First-principles data

According to hybrid DFT (HSE06), threefold vacancy beside Sn in HfO2 at Δμ(O) = −3 eV has a trap depth of the first electron of 2.30 eV, an ionic relaxation energy for the first excess electron of 1.68 eV, a photoionization energy of the first trapped electron of 3.98 eV and a binding energy (BE) of 0.417 eV.